Calculated properties

Crystal	System	Functional	Remark	Net s spin on the atom (in its PAW sphere) [electrons]	Net p spin on the atom (in its PAW sphere) [electrons]	Net d spin on the atom (in its PAW sphere) [electrons]
a-InGaZnO₄	Zn atom (neighbours O at 1.87, 1.99, 1.99 and 2.07 Å; nearest metal Ga at 2.93 Å; 2.57 Å from the defect) at interstitial H (charge 0; as H on metal; nearest metals Zn at 2.0 Å, Ga at 2.5 Å, Zn at 2.6 Å, Ga at 2.8 Å and Ga at 3.2 Å)	HSE06 on r2SCAN geometries	a learned potential made the glass; the structure isn't a minimum in HSE06; this form is never the stable one in HSE06	-0.002	-0.002	0.002